Simulation summary

With HSE06 hybrid DFT, we obtain for C12H32Br2CoO10 [P-1] a calculated band gap of 4.9 eV. Calculations on TaLuO4 [I41/a] with HSE06 hybrid DFT yield a calculated band gap of 6.0 eV. With HSE06 hybrid DFT, we obtain for Pd2PtAu6 [C2/m] a calculated band gap of 0.0 eV. Calculations on Mo2Ra3O6N2 [R-3m] with HSE06 hybrid DFT yield a calculated band gap of 4.4 eV. Calculations on ZnAu5Sb [P4/mmm] with HSE06 hybrid DFT yield a calculated band gap of 0.0 eV. With HSE06 hybrid DFT, we obtain for Fe2Pd(P2O7)2 [P21/c] a calculated band gap of 3.4 eV. With HSE06 hybrid DFT, we obtain for Sn3Ag4Se8 [R-3m] a calculated band gap of 0.0 eV. Calculations on BaCo2(PO4)2 [R-3] with r²SCAN+U yield a calculated band gap of 2.9 eV. Calculations on C8H10BaN4O8 [P-1] with HSE06 hybrid DFT yield a calculated band gap of 4.8 eV. With HSE06 hybrid DFT, we obtain for Tb2CeK3S6 [C2/m] (remark: 4f levels left out) a calculated band gap of 2.9 eV. Calculations on ZrV2Ni4As4 [Pm] with HSE06 hybrid DFT yield a calculated band gap of 0.0 eV. Calculations on Sc4C2Sb [Cmcm] with r2SCAN meta-GGA yield a calculated band gap of 0.0 eV.